Computed values

| compound | system | theory | min. d(H···H) between adsorbate and inhibitor [Å] | precursor Hf height above the top non-hydrogen atom of the undisturbed layer [Å] | adsorbate net charge from Bader analysis [e] |
|---|---|---|---|---|---|
| clean W(110) | tetrakis(tert-butoxo)hafnium adsorbed on a full inhibitor layer of butanethiol (bound by BuSH → C4H9S* + ½ H2; 6.1 per nm²), lateral cell area: 1.48 nm² | r2SCAN+rVV10 | 2.30 | 4.4 | 0.01 |